First-principles data

We ran r²SCAN+rVV10 on a lone Ni ad-atom on Cu(100) (remark: this method missed its lab check on barriers) and found that its hopping barrier along the easiest diffusion direction is 0.678 eV and its activation energy for adatom exchange with a surface atom is 0.823 eV.